Calculated properties

Calculations on tetragonal CdZnS2 (space group P-4m2, tetragonal) with SCAN (remark: doubtful: it includes the strain energy of another functional's geometry) yield a mixing energy relative to ZnS and CdS in the F-43m structure of 18.11 meV per atom.